Calculated properties

Crystal  System  Theory  Remark  Result
amorphous SiO2  one CO molecule, at one cell's bottleneck, in a ring of 7 Si and 7 O atoms, centred 2.22 Å from the nearest atom of the undisturbed glass, closest contact O to O 2.55 Å  rev-vdW-DF2 on r2SCAN+rVV10 geometries  not checked against measurements; a learned potential made the glass  percolation barrier for permeation through the glass, measured from the free gas 0.76 eV; energy barrier for diffusion along the easiest path through the glass (highest point minus lowest-energy site) 0.97 eV
porous OSG low-k dielectric (SiCOH) with Si:CH3 = 3:2 (represented by Si27C18O45H54)  one H2O molecule  rev-vdW-DF2 on r2SCAN+rVV10 geometries  the same calculation in r2SCAN+rVV10 missed its lab check on average over such films; the glass is a bond-switching model; in some cells one of the path's saddles is unconfirmed, so the barrier may be too low, or a lower path may be missing  energy barrier for permeation from the gas phase to the highest saddle point on the most favourable path through the glass, median across 5 simulation cells -0.23 eV; energy barrier for diffusion along the easiest path through the glass (highest point minus lowest-energy site, median of 5 supercells) 0.22 eV